Simulation summary

reaction Ru(EtCp)* + O* → Ru* + cyclo[C(CH2CH3)CHCH(O)CHCH]* on Ru(10-11) by harmonic transition-state theory on rev-vdW-DF2 (remark: this method missed its lab check on barriers; the path may rise further; only an estimate, as no saddle converged) -> log10 of the forward rate constant in s⁻¹ (200 °C, per site at unit coverages) -9.5, log10 of the forward rate constant in s⁻¹ (300 °C, per site at unit coverages) -5.9, log10 of the forward rate constant in s⁻¹ (400 °C, per site at unit coverages) -3.3, log10 of the backward rate constant in s⁻¹ (300 °C, per site at unit coverages) 4.6
amorphous In-Ga-Zn oxide (In:Ga:Zn = 2:1:1), O atom (bonded to 1 In, 1 Ga and 1 Zn at 1.80 to 2.07 Å), defect-free, quenched sample 1 by HSE06 on r2SCAN geometries (remark: such values missed their lab check; a learned potential made the glass; the sign means little, as η is near 1) -> quadrupole coupling C_Q of ¹⁷O 4.38 MHz
cubic IrAl [Pm-3m, cubic], isolated [100] wire in vacuum, 0.59 nm in diameter,, 6 atoms per repeat, as Al3Ir3 by r²SCAN (remark: magnetic here, unlike the bulk, perhaps spuriously; functionals differ widely on its moments; its moments gain little, and may vanish with more k-points; a lower magnetic state may have been missed) -> density of states at the Fermi level 0.484 states/(eV atom)
O⁺ fragment ion production via e⁻ + MoOF4 → MoF4 + O⁺ + 2e⁻ in the gas phase by B2GP-PLYP-D3(BJ)//ωB97X-D3(BJ) (remark: not checked against measurements) -> thermochemical threshold energy at 0 K 19.77 eV
fluorinated β-Ga2O3(010), with 11.6 F per nm², reaction Ga* + 3 F* + 3 HCOOH(g) → Ga vacancy + Ga(HCOO)3(g) + 3 HF(g) at a top Ga atom (originally bonded to 3 F and 2 O), 1.37 nm² cell by RPBE//r2SCAN+rVV10 (remark: r2SCAN+rVV10 missed its lab check on which materials etch; the surface is metastable, as it has a lower form) -> overall reaction energy per atom removed 2.11 eV
gas-phase ion-pair formation e⁻ + GeCl3(OEt) → GeCl2(OEt)⁺ + Cl⁻ + e⁻ by ωB97M-V//ωB97X-D3(BJ) (remark: not checked against measurements) -> thermochemical threshold energy at 0 K 8.20 eV
amorphous In-Ga-Zn-O (In:Ga:Zn = 5:1:3), In atom (neighbours O at 2.04, 2.10, 2.17, 2.29 and 2.34 Å; nearest metal Zn at 3.05 Å; 2.49 Å from the defect) at interstitial H (charge +1; as a hydroxyl; nearest metals In at 2.5 Å, In at 2.6 Å, In at 2.7 Å, In at 2.7 Å and In at 3.0 Å) by r2SCAN ΔSCF (remark: not checked against measurements; a learned potential made the glass; without the cell's charged background, about 0.2 eV higher per unit of positive charge) -> core-level In 3d binding-energy shift (relative to its element's mean in the defect-free film) 0.78 eV
dissociation of an isolated HOI molecule into OH and I⁻ upon capture of a free electron by ωB97M-V//ωB97X-D3(BJ) (remark: not checked against measurements) -> thermochemical threshold energy at 0 K -0.99 eV
barium substituting for lead at the 180-degree domain wall on (100) in tetragonal PbTiO3, with a and b clamped to SrTiO3, charge 0, defect at (0, 0, 0) of the non-polar parent's cell, one defect per 65 Å² of wall, wall moving held flat by HSE06 on r2SCAN+rVV10 geometries (remark: not checked against measurements; may not be converged with the cell's length) -> barrier for the wall to step through the defect (easier direction) 0.325 eV, barrier for the wall to step through the defect (harder direction) 0.475 eV, highest overall climb for the wall to pass the defect (easier direction) 0.586 eV, highest overall climb for the wall to pass the defect (harder direction) 0.588 eV, barrier for the same area of wall without the defect 0.402 eV
OH-covered Si/Ti-terminated Ti5Si3(0001), 1.44 nm² cell by optB88-vdW//rev-vdW-DF2 (remark: not checked against measurements; its magnetic state may differ from rev-vdW-DF2's; the program warned about an electronic state) -> mean formation energy per adsorbate (2.8 per nm², against H2O(g) and H2(g)) -2.11 eV
free pair of neutral cesium and iridium atoms, lowest electronic state found, the interaction energy over the bare nuclei's repulsion by scalar-relativistic r2SCAN (remark: not checked against measurements) -> screening function (0.4 Å apart) 0.0583, screening function (0.45 Å apart) 0.0457, screening function (0.5 Å apart) 0.0366, screening function (0.6 Å apart) 0.0245, screening function (0.7 Å apart) 0.0165, screening function (0.8 Å apart) 0.0113
4H-SiC, Mg_Si defect, on the 2a site with 4 C neighbours at a mean 1.88 Å by HSE (remark: a lower state may be missing) -> emission width at 300 K (electron capture at charge -1) 0.44 eV
AlN(0001) with NH3 on one quarter of the topmost Al atoms and NH2 on all the others, band of the Al-N stretch of NH3 bonded to Al (mixed with the motion of the slab's own bonds; wag of NH2 bonded to Al; 4 modes per cell), 1.0 nm² cell by r2SCAN+rVV10 (remark: the slab has an unscreened polarization field) -> mean length of the stretching bonds 1.931 Å, Cartesian force constant between the bond's two atoms (along the bond) 8.5 eV/Å², share of the named motion in the band 37 %
gas-phase reaction Rh(MeCp)(chd) → Rh(cyclo[CH2CHCHCHCHCH]) + MeCpH, MeCpH: 1-methylcyclopentadiene, chd: 1,3-cyclohexadiene by r2SCAN-D4//PBE0-D3(BJ) (remark: not checked against measurements; a ground state's spin is unsure) -> reaction enthalpy at 298 K 357.9 kJ/mol
reduced-density amorphous InGaZnO4 (ρ = 4.75 g cm⁻³), O atom (bonded to 3 Ga; 2.79 Å from the defect) at an O vacancy (charge +2; the missing O was bonded to 2 Ga and 1 Zn; nearest metals Ga at 2.5 Å, Ga at 2.9 Å, Zn at 3.0 Å, Ga at 3.6 Å and In at 3.8 Å) by HSE06 on r2SCAN geometries (remark: such values missed their lab check; a learned potential made the glass) -> quadrupole coupling C_Q of ¹⁷O 5.01 MHz
inward migration of boron at the Co/Si-terminated (100) surface of CoSi, 1.3 B atoms/nm², from its most stable site on the surface to that up to 2.15 Å deep by BEEF-vdW on rescaled rev-vdW-DF2 geometries (remark: not checked against measurements; run without spin, though it may be magnetic) -> overall barrier (without zero-point energy) 0.63 eV
baddeleyite-type HfO2, S_O defect, charge +1, spin 1/2, on the O site with 3 Hf at a mean 2.08 Å, about C1 symmetry, nucleus: O with 3 Hf at 2.06 to 2.15 Å, 3.0 Å from the atom with the most spin by r2SCAN on HSE06 geometries (remark: this charge is never the stable one; in a test radical the isotropic part was over 25% off the all-electron value) -> isotropic ¹⁷O hyperfine coupling a -8.15 MHz, axial ¹⁷O hyperfine coupling b (A∥ = a + 2b) -4.37 MHz
Ag [Fm-3m], F migration by the interstitial mechanism, path: the lowest for long-range travel by RPBE (remark: a doubtful electronic state; the same calculation in PBEsol missed its lab check) -> migration volume (positive if pressure raises the barrier) 2.5 Å³, slope of the migration barrier with tensile biaxial strain in the (111) plane (minimum over orientations) -75 meV/%, slope of the migration barrier with tensile biaxial strain in the (111) plane (maximum over orientations) 7 meV/%, slope of the migration barrier with tensile strain under uniaxial stress along [100] -2 meV/%
CCN on Ir(211) by rev-vdW-DF2 (remark: this method missed its lab check) -> formation energy (against CH4(g), NH3(g) and H2(g)) 3.45 eV
substrate-free Hf0.5Zr0.5O2 film 8 cation layers thick, cut parallel to the (112) plane of the tetragonal P42/nmc crystal, indexed on a 3.6 × 3.6 × 5.2 Å cell, Hf and Zr in alternate planes, with 3 × (O replaced by 2 F) on each face per 37 Å² cell by r2SCAN on r2SCAN+rVV10 geometries (remark: not checked against measurements) -> energy of the crystal that it was cut from relative to the bulk monoclinic (P21/c) phase 114.1 meV per cation
intermediate of the gas-phase ligand exchange WOCl4 + Al(N(CH3)2)3 → WO(N(CH3)2)Cl3 + Al(N(CH3)2)2Cl, singlet, with both the old and the new bonds by ωB97X-V -> W-Cl distance (bond that the reaction breaks) 2.73 Å, W-Cl Mayer bond order (bond that the reaction breaks) 0.42, Al-N distance (bond that the reaction breaks) 2.03 Å, Al-N Mayer bond order (bond that the reaction breaks) 0.54, W-N distance (bond that the reaction forms) 2.18 Å, W-N Mayer bond order (bond that the reaction forms) 0.66
bulk GaAs (F-43m) in which C substitutes for 6.25% of the Ga (N_C = 1.4×10²¹ cm⁻³), periodic array of neutral dopants, at the undoped r2SCAN lattice, no spin-orbit coupling by r²SCAN (remark: not checked against measurements) -> calculated band gap of the undoped host 0.925 eV
bare Cu(100) surface, ordered monolayer of the phosphonic acid C12H11O3P (R-PO(OH)2 → RPO3H* + ½ H2, R = biphenyl-4-yl), 4.51 molecules per nm², 2 per cell by optB88-vdW on rev-vdW-DF2 geometries (remark: not checked against measurements; noisy by about 0.05 eV) -> work function of the uncoated surface 4.83 eV
zinc-blende BP [F-43m], interstitial Ti by HSE (remark: a lower state may be missing; this method missed its lab check on levels) -> emission width at 300 K (electron capture at charge +2) 0.19 eV